1. Al6MoWCo4 (space group I4/mmm): PET-OMat-S (machine-learned potential) mean atomic volume 12.8 A^3/atom
2. BaSrAl2Ga2O8 (space group P-3), +1% biaxial strain in the (0001) plane: TASK calculated lowest direct bandgap 5.826 eV
3. WTiSi3C5 (space group P3m1): r2SCAN+D3(BJ)-ATM+SOC mean atomic volume 11.3 A^3/atom
4. Sc2SbSe (space group R-3m): r2SCAN meta-GGA lowest Γ-point phonon frequency excluding acoustic modes (imaginary reported as negative) 140.3 cm^-1
5. LaYInGa (space group P4mm): DFT (PBEsol) single-crystal elastic constant C13 54.27 GPa, single-crystal elastic constant C33 79.92 GPa, single-crystal elastic constant C44 46.08 GPa, unscreened plasma energy averaged over polarisation directions 3.514 eV, ω_p (basal plane) 3.713 eV, bare c-axis plasma frequency ω_p,c 3.078 eV
6. Fe2NiPb (space group F-43m): r2SCAN meta-GGA mean atomic volume 14.3 A^3/atom
7. Y2Ga2AlN5 (space group R3m): r2SCAN+rVV10 harmonic mean of the directional hole effective masses 1.959 m0
8. Al4SiGe3P4 (space group Cm): DFT (PBEsol) bulk elastic modulus 81 GPa
9. Mg3AlGaSe6 (space group R3m): r2SCAN+D3(BJ) lattice constant a 3.976 Å, cell parameter along the c axis 58.01 Å, theoretical density 4.037 g/cm3, mean nearest-neighbour distance 2.506 Å, shortest center-to-vertex distance in the Al coordination polyhedron 2.613 Å, longest Al–neighbour distance in the first coordination sphere 2.667 Å
10. Mg2Pd3Si (space group R-3m): WC mean atomic volume 15.9 A^3/atom
11. Ga2GeSe (space group I-42d), at 8 GPa: HSE06 hybrid DFT (remark: without LO-TO splitting) highest Γ-point phonon frequency 331 cm^-1
12. TiPd2Zn3 (space group P4mm): MACE-MPA-0 (machine-learned potential) (remark: without LO-TO splitting) highest Γ-point phonon frequency 214 cm^-1
13. delafossite AgInO2 (space group R-3m): PET-OMAD-S (machine-learned potential) bulk elastic modulus 120 GPa
14. Pb2CdSeS2 (space group C2/c): SevenNet-0 (machine-learned potential) Hill-averaged shear modulus G_H 18.78 GPa, modulus of elasticity (Hill average) 50.13 GPa, Γ-point frequency of the computational cell's topmost phonon branch 221.6 cm^-1, Hill-averaged Poisson ratio 0.335, longitudinal wave velocity of the polycrystalline aggregate 3.257 km/s, transverse elastic wave velocity in the polycrystal 1.623 km/s
15. MgZn2S3 (space group P63mc): DD-PBE0 calculated lowest direct bandgap 3.955 eV
16. LiTiRhPb (space group F-43m), at 10 GPa: DFT (PBEsol) static ε_r 31.8